First-principles data

ordered Mg₀.₅Zn₀.₅Se [P-4m2, #115], substitutional Hf impurity at the Mg site, alloy with ordered site occupancies / HSE / shortest Hf–Se separation, defect charge +2 2.53 angstrom / Hf dopant offset from the lattice site at q = +2 0.01 angstrom / shortest Hf–Se separation, defect charge +1 2.58 angstrom / Hf dopant offset from the lattice site at q = +1 0.01 angstrom / shortest Hf–Se separation, defect charge 0 2.53 angstrom / Hf dopant offset from the lattice site at q = 0 0.39 angstrom